KMnCO3F (space group P-6m2) by r²SCAN (remark: not the ground state; doubtful) => harmonic average of the effective mass of holes over crystal directions 2.115 m0
Li2NbBiO6 (space group R-3) by GGA-PBEsol => harmonic average of the effective mass of holes over crystal directions 2.016 m0
CdZnS2 (space group P3m1), +1.5% biaxial strain in the (11-20) plane by LDA => harmonic average of the effective mass of holes over crystal directions 0.430 m0, ΔE vs. the undeformed cell 3.427 meV/atom, average in-plane stress (tensile positive) 1.719 GPa
hexagonal perovskite CsMgCl3, +0.75% uniaxial strain along [0001] by GGA-PBE => harmonic average of the effective mass of holes over crystal directions 2.364 m0, ΔE vs. the undeformed cell 0.179 meV/atom, applied uniaxial stress (σ > 0 for tension) 0.355 GPa
ordered In0.6Al0.4P (space group Imm2) by GGA-PBEsol => harmonic average of the effective mass of holes over crystal directions 0.235 m0, modulus of rigidity (Hill average) 37.05 GPa, Young's modulus (Voigt–Reuss–Hill average) 95.36 GPa, Poisson's ratio (Voigt–Reuss–Hill average) 0.287, empirically predicted hardness HV 5.595 GPa
CsNaClI (space group R3m) by LDA => harmonic average of the effective mass of holes over crystal directions 1.014 m0
ordered MoS1.5Te0.5 (space group Imm2), +1.5% biaxial strain in the (010) plane by PBE+D3(BJ) => harmonic average of the effective mass of holes over crystal directions 1.022 m0, ΔE vs. the undeformed cell 5.755 meV/atom, average in-plane stress (tensile positive) 3.316 GPa
NaCrMn3O8 (space group P-1) by r²SCAN (remark: doubtful) => harmonic average of the effective mass of holes over crystal directions 2.449 m0
ordered Mg0.5Zn0.5O (space group P3m1), +2% biaxial strain in the (0001) plane, other dimensions held by LDA => harmonic average of the effective mass of holes over crystal directions 0.908 m0, ΔE vs. the undeformed cell 8.953 meV/atom, average in-plane stress (tensile positive) 6.329 GPa
Ba2LaNbO6 (space group C2/m), -1.6% biaxial strain in the (010) plane by GGA-PBEsol (remark: doubtful) => harmonic average of the effective mass of holes over crystal directions 1.401 m0
In3Ga2AlP6 (space group Cm) by r²SCAN => harmonic average of the effective mass of holes over crystal directions 0.280 m0
α-CsCl (space group Pm-3m) by GGA-PBE (remark: doubtful) => harmonic average of the effective mass of holes over crystal directions 1.534 m0
SrAl2ZrO6 (space group R32) by rev-vdW-DF2+U (remark: doubtful) => harmonic average of the effective mass of holes over crystal directions 1.984 m0
ordered Na0.75Li0.25S (space group P-3m1), +2.4% biaxial strain in the (0001) plane by GGA-PBEsol (remark: doubtful) => harmonic average of the effective mass of holes over crystal directions 1.173 m0
MgZn3S3Se (space group R3m), +1.5% uniaxial strain along [1-100] by PBE+D3(BJ) => harmonic average of the effective mass of holes over crystal directions 0.391 m0
ScInO3 (space group Cm) by GGA-PBEsol (remark: doubtful: two programs disagree under PBEsol) => harmonic average of the effective mass of holes over crystal directions 2.651 m0